Computed values

[r²SCAN+rVV10] 49.3Ta2O5-32.8ZrO2-17.9SiO2 glass (mol%) (remark: a learned potential made the glass): density = 6.507 g/cm³, Young's modulus = 87.156 GPa, mean coordination of the cations = 5.549, mean bond length = 1.965 Å, formation energy = -3.130 eV/atom